Simulation summary

Calculations on Lu-doped wurtzite AlN with Lu on 16.7% of cation sites (ε = 0% (biaxial), (0001) film, Al₄₀Lu₈N₄₈ SQS supercell, collective wurtzite-to-wurtzite inversion via the layered-hexagonal geometry) with r²SCAN+rVV10 yield a volume per cation site (TS) of 20.32 Å^3, a c/a (TS) of 1.423 and a computed E_gap (at the transition state) of 2.6 eV.
With r²SCAN+rVV10, we obtain for HfO₂ in the polar orthorhombic Pca2_1 structure with W replacing 6.25% of the cations and 3.12% of the cation sites left empty for charge compensation (fully relaxed, one Hf₂₉W₂O₆₄ SQS, uniform shift-across (SA) switching path through Pbcm, O passing through the cation planes) a volume per cation site (TS) of 32.23 Å^3 and a computed E_gap (at the transition state) of 2.7 eV.
Calculations on Co-substituted Pbca ZrO₂ (antipolar orthorhombic), Co/(all cations) = 6.25%, compensating O vacancy site fraction = 3.12% (fully relaxed Zr₃₀Co₂O₆₂ supercell, one special quasi-random structure) with r²SCAN+rVV10 yield a unit-cell volume per cation site of 33.60 Å^3 and a total magnetic moment of the cell (spin only, ferromagnetic initialization) of 6 μ_B.
Calculations on antipolar Hf₀.₅Zr₀.₅O₂ (orthorhombic, Pbca, No. 61) with cation-site occupancies of 3.12% Y and 3.12% Gd and a compensating O-site vacancy fraction of 1.56% (fully relaxed Hf₁₅Zr₁₅YGdO₆₃ supercell, one special quasi-random structure) with r²SCAN+rVV10 yield a unit-cell volume per cation site of 33.66 Å^3.
With r²SCAN+rVV10, we obtain for wurtzite AlN co-doped with Ca (8.33% of cation sites) and Si (8.33% of cation sites) (ε = +1% (biaxial), (0001) film, Al₄₀Ca₄Si₄N₄₈ SQS supercell, collective wurtzite-to-wurtzite inversion via the layered-hexagonal geometry) a volume per cation site (TS) of 19.22 Å^3, a c/a (TS) of 1.391 and a computed E_gap (at the transition state) of 3.5 eV.
With r²SCAN+rVV10, we obtain for wurtzite GaN with In on 33.3% of the cation sites ((0001) film at -1% biaxial strain, one quasi-random Ga32In16N48 cell, lowest unconstrained path found for polarization reversal in 48 formula units) a volume per cation site (TS) of 25.54 Å^3, a c/a (TS) of 1.699 and a computed E_gap (at the transition state) of 1.3 eV.
Calculations on charge-compensated Ba-doped tetragonal Hf₀.₂₅Zr₀.₇₅O₂ (P42/nmc) with Ba on 6.25% of cation sites and vacancies on 3.12% of O sites (fully relaxed Zr₂₃Hf₇Ba₂O₆₂ supercell, one special quasi-random structure) with r²SCAN+rVV10 (remark: the tetragonal cell is distorted, and is tetragonal only on average) yield a unit-cell volume per cation site of 34.22 Å^3.
With r²SCAN+rVV10, we obtain for layered hexagonal (held flat) GaN with Sc on 50% of the cation sites (stress-free, one quasi-random Ga24Sc24N48 cell) a unit-cell volume per cation site of 24.17 Å^3 and a lattice parameter ratio c/a of 1.279.
With r²SCAN+rVV10, we obtain for tetragonal (P42/nmc) HfO2 with N on 9.38% of the anion sites and compensating vacancies on 4.69% of the O sites (stress-free, Hf32O55N6 cell) a unit-cell volume per cation site of 32.69 Å^3.
Calculations on B4 Zn₀.₆₇Mg₀.₃₃O with 6.25 uncompensated O vacancies per 100 O sites (zero stress, one Zn₃₂Mg₁₆O₄₅ SQS supercell, best unconstrained minimum-energy path found for switching 48 f.u.) with r²SCAN+rVV10 yield a volume per cation site (TS) of 23.11 Å^3, a c/a (TS) of 1.579 and a computed E_gap (at the transition state) of 2.6 eV.
With r²SCAN+rVV10, we obtain for polar orthorhombic (Pca21) ZrO2 with Gd on 6.25% of the cation sites and compensating vacancies on 1.56% of the O sites (stress-free, one quasi-random Zr30Gd2O63 cell, uniform polarization reversal with oxygen crossing the cation planes, through Pbcm) (remark: 4f levels left out) a volume per cation site (TS) of 33.57 Å^3 and a computed E_gap (at the transition state) of 3.5 eV.
With r²SCAN+rVV10, we obtain for wurtzite-structure ZnO with 12.5% cation-site occupancy by indium and 6.25% charge-compensating metal-site vacancies (fully relaxed Zn₃₉In₆O₄₈ supercell, one special quasi-random structure) a unit-cell volume per cation site of 23.96 Å^3, a lattice parameter ratio c/a of 1.561 and a mean dimensionless internal parameter, u of 0.4033.
Calculations on Gd/Ta co-substituted Pca2₁ Hf₀.₅Zr₀.₅O₂ (Gd on 12.5% of cation sites, Ta on 12.5% of cation sites) (fully relaxed, one Hf₁₂Zr₁₂Gd₄Ta₄O₆₄ SQS, uniform shift-across (SA) switching path through Pbcm, O passing through the cation planes) with r²SCAN+rVV10 (remark: 4f levels left out) yield a volume per cation site (TS) of 33.38 Å^3 and a computed E_gap (at the transition state) of 4.0 eV.
Calculations on polar orthorhombic (Pca21) HfO2 with Nb on 12.5% of the cation sites and N on 6.25% of the anion sites (stress-free, one quasi-random Hf28Nb4O60N4 cell) with r²SCAN+rVV10 yield a unit-cell volume per cation site of 32.90 Å^3 and a mean polar off-site displacement of the anion sublattice from fluorite of 0.287 Å.
Calculations on polar orthorhombic (Pca21) ZrO₂ (-2% biaxial strain in the (111) plane of the film) with r²SCAN+rVV10 yield a unit-cell volume per cation site of 33.11 Å^3, a mean polar off-site displacement of the anion sublattice from fluorite of 0.305 Å and an in-plane film stress, averaged over the two in-plane directions (tensile > 0) of -8.4 GPa.
With r²SCAN+rVV10, we obtain for polar Pca2₁ HfO₂ containing Be on 3.12% of cation sites together with compensating O-site vacancies on 1.56% of O sites (zero stress, one Hf₃₁BeO₆₃ SQS supercell, best unconstrained minimum-energy path found for switching 32 f.u.) a volume per cation site (TS) of 33.25 Å^3 and a computed E_gap (at the transition state) of 4.8 eV.
Calculations on Al/Ta co-doped tetragonal HfO₂ (P42/nmc) with 6.25% Al and 6.25% Ta on the cation sites (epitaxially strained to the (001) plane of the polar phase at 0% biaxial strain, in its own lowest-energy orientation, single Hf₂₈Al₂Ta₂O₆₄ SQS) with r²SCAN+rVV10 (remark: the tetragonal cell is distorted, and is tetragonal only on average) yield a unit-cell volume per cation site of 33.06 Å^3 and an in-plane film stress, averaged over the two in-plane directions (tensile > 0) of -1.6 GPa.
Calculations on wurtzite AlN co-doped with Mg (8.33% of cation sites) and Si (8.33% of cation sites) (fully relaxed Al₄₀Mg₄Si₄N₄₈ supercell, one special quasi-random structure) with r²SCAN+rVV10 yield a unit-cell volume per cation site of 20.86 Å^3, a lattice parameter ratio c/a of 1.603 and a mean dimensionless internal parameter, u of 0.3817.
Calculations on La-doped wurtzite Al₀.₇₅Sc₀.₂₅N with La on 8.33% of cation sites ((0001)-oriented film at +2% biaxial strain, single Al₃₂Sc₁₂La₄N₄₈ special quasirandom structure) with r²SCAN+rVV10 yield a unit-cell volume per cation site of 24.34 Å^3, a lattice parameter ratio c/a of 1.485, a mean dimensionless internal parameter, u of 0.4031 and an in-plane film stress, averaged over the two in-plane directions (tensile > 0) of 5.4 GPa.
With r²SCAN+rVV10, we obtain for wurtzite AlN with 16.7% B on the cation sublattice, the B atoms filling neighboring basal planes in turn (no applied stress, Al₄₀B₈N₄₈ supercell, polarization reversed uniformly by way of the layered hexagonal phase) a volume per cation site (TS) of 19.48 Å^3, a c/a (TS) of 1.394 and a computed E_gap (at the transition state) of 3.1 eV.
Calculations on polar Pca2₁ ZrO₂ containing Ca on 3.12% of cation sites together with compensating O-site vacancies on 1.56% of O sites ((001)-oriented film at -1% biaxial strain, single Zr₃₁CaO₆₃ special quasirandom structure) with r²SCAN+rVV10 yield a unit-cell volume per cation site of 33.61 Å^3, a mean polar off-site displacement of the anion sublattice from fluorite of 0.284 Å and an in-plane film stress, averaged over the two in-plane directions (tensile > 0) of -4.5 GPa.
Calculations on Sc-doped wurtzite GaN with Sc on 41.7% of cation sites (zero stress, one Ga₂₈Sc₂₀N₄₈ SQS supercell, best unconstrained minimum-energy path found for switching 48 f.u.) with r²SCAN+rVV10 yield a volume per cation site (TS) of 25.04 Å^3, a c/a (TS) of 1.503 and a computed E_gap (at the transition state) of 2.6 eV.
With r²SCAN+rVV10, we obtain for polar Pca2₁ Hf₀.₅Zr₀.₅O₂ containing La on 6.25% of cation sites together with compensating O-site vacancies on 1.56% of O sites ((001)-oriented film at +1% biaxial strain, single Hf₁₅Zr₁₅La₂O₆₃ special quasirandom structure) a unit-cell volume per cation site of 34.64 Å^3, a mean polar off-site displacement of the anion sublattice from fluorite of 0.266 Å and an in-plane film stress, averaged over the two in-plane directions (tensile > 0) of 4.1 GPa.
With r²SCAN+rVV10, we obtain for Ce-doped Pbcn Hf₀.₅Zr₀.₅O₂ (6.25 cat.% Ce) (epitaxially strained to the (001) plane of the polar phase at -1% biaxial strain, in its own lowest-energy orientation, single Hf₁₅Zr₁₅Ce₂O₆₄ SQS) a unit-cell volume per cation site of 36.96 Å^3 and an in-plane film stress, averaged over the two in-plane directions (tensile > 0) of 0.8 GPa.
Calculations on Hf₀.₅Zr₀.₅O₂ with the monoclinic P21/c crystal structure (epitaxially strained to the (111) plane of the polar phase at -2% biaxial strain, in its own lowest-energy orientation, single Hf₁₆Zr₁₆O₆₄ SQS) with r²SCAN+rVV10 (remark: the monoclinic phase is strongly distorted) yield a unit-cell volume per cation site of 34.49 Å^3 and an in-plane film stress, averaged over the two in-plane directions (tensile > 0) of -3.0 GPa.
With r²SCAN+rVV10, we obtain for polar orthorhombic (Pca21) Hf0.25Zr0.75O2 with uncompensated vacancies on 1.56% of the O sites (stress-free, one quasi-random Zr24Hf8O63 cell, uniform polarization reversal with oxygen crossing the cation planes, through Pbcm) a volume per cation site (TS) of 32.65 Å^3 and a computed E_gap (at the transition state) of 2.0 eV.
With r²SCAN+rVV10, we obtain for polar orthorhombic (Pca21) Hf₀.₅Zr₀.₅O₂ with Te on 3.12% of the cation sites (fully relaxed Zr₁₆Hf₁₅TeO₆₄ supercell, one special quasi-random structure) a unit-cell volume per cation site of 33.67 Å^3 and a mean polar off-site displacement of the anion sublattice from fluorite of 0.284 Å.
Calculations on Al-doped wurtzite Ga₀.₇₅Sc₀.₂₅N with Al on 25% of cation sites (fully relaxed Ga₂₄Sc₁₂Al₁₂N₄₈ supercell, one special quasi-random structure) with r²SCAN+rVV10 yield a unit-cell volume per cation site of 23.48 Å^3, a lattice parameter ratio c/a of 1.577 and a mean dimensionless internal parameter, u of 0.3859.
With r²SCAN+rVV10, we obtain for Gd/Ta co-substituted Pca2₁ HfO₂ (Gd on 3.12% of cation sites, Ta on 3.12% of cation sites) (zero stress, one Hf₃₀GdTaO₆₄ SQS supercell, best unconstrained minimum-energy path found for switching 32 f.u.) (remark: 4f levels left out) a volume per cation site (TS) of 33.03 Å^3 and a computed E_gap (at the transition state) of 4.2 eV.
With r²SCAN+rVV10, we obtain for wurtzite AlN co-doped with Be (25% of cation sites) and Sn (25% of cation sites) (fully relaxed Al₂₄Be₁₂Sn₁₂N₄₈ supercell, one special quasi-random structure) a unit-cell volume per cation site of 21.52 Å^3, a lattice parameter ratio c/a of 1.600 and a mean dimensionless internal parameter, u of 0.3807.
Calculations on Ga-doped wurtzite Al₀.₇₅Sc₀.₂₅N with Ga on 25% of cation sites (zero stress, one Al₂₄Sc₁₂Ga₁₂N₄₈ SQS supercell, best unconstrained minimum-energy path found for switching 48 f.u.) with r²SCAN+rVV10 yield a volume per cation site (TS) of 23.23 Å^3, a c/a (TS) of 1.553 and a computed E_gap (at the transition state) of 3.2 eV.
Calculations on Sr/Mo co-doped tetragonal ZrO₂ (P42/nmc) with 6.25% Sr and 6.25% Mo on the cation sites (fully relaxed Zr₂₈Sr₂Mo₂O₆₄ supercell, one special quasi-random structure) with r²SCAN+rVV10 yield a unit-cell volume per cation site of 34.32 Å^3.